DFT results

compound	symmetry	functional	result
monoclinic In2Pd4Ca3	C2/m, No. 12	DFT-r2SCAN	width of hyperbolic range 0.00 eV; mean interband ε2 from 800 to 2500 nm 26
tetragonal CuNi14Ti	P4/mmm, No. 123	DFT-r2SCAN	states at the Fermi level 1.11 per eV per atom
tetragonal Cu3KRb4F12	I4/mmm, No. 139	DFT-r2SCAN	quadrupole coupling size (K) 2.02 MHz; highest NQR line (K) 1.01 MHz
PdAgZn2	P2/m	DFT-r2SCAN	plasma frequency 7.22 eV; rms Fermi velocity 10.1 ×10⁵ m/s; resistivity times mean free path 10.1 ×10⁻¹⁶ Ω m²; lowest plasma frequency 6.46 eV; highest plasma frequency 7.97 eV; resistivity times mean free path along best axis 8.70 ×10⁻¹⁶ Ω m²
Ca2Cu4AuGe3	P-4m2	DFT-r2SCAN	nearest neighbours (Cu–Ge) 2.35 Å; nearest neighbours (Cu–Au) 2.53 Å; nearest neighbours (Ca–Cu) 3.17 Å
monoclinic Mn5(HAsO4)2(AsO4)2·4H2O	C2/c, No. 15	r²SCAN+U	nearest neighbours (H–O) 0.97 Å; nearest neighbours (As–O) 1.67 Å; nearest neighbours (Mn–O) 2.12 Å
Tl2MnSnF6	R-3	r²SCAN+U	net magnetic moment 0.0 μB per atom
rhombohedral OsIn3K3O8	R-3m, No. 166	DFT-r2SCAN	net magnetic moment 0.0 μB per atom
monoclinic C8H3Cl2CuNO4	P21/c, No. 14	r²SCAN+rVV10	nearest neighbours (C–H) 1.09 Å; nearest neighbours (C–N) 1.15 Å; nearest neighbours (C–O) 1.26 Å; nearest neighbours (C–C) 1.39 Å; nearest neighbours (C–Cl) 1.72 Å; nearest neighbours (Cu–O) 1.94 Å
monoclinic Ba2VO9P2	C2/c, No. 15	r²SCAN+U	gap slope with pressure 12.6 meV/GPa; calculated gap slope with log volume -0.70 eV; calculated least direct gap slope with log volume -0.79 eV; log moment slope with log volume 0.09; hydrostatic bulk modulus 56.0 GPa
orthorhombic CsSb	P212121, No. 19	r²SCAN+rVV10	elastic constant (C11) 26.4 GPa; elastic constant (C12) 8.6 GPa; elastic constant (C13) 8.8 GPa; elastic constant (C22) 19.9 GPa; elastic constant (C23) 12.1 GPa; elastic constant (C33) 21.4 GPa
monoclinic Sn2Al2Se5	C2/m, No. 12	r²SCAN+rVV10	distance to the next valence band 1.08 eV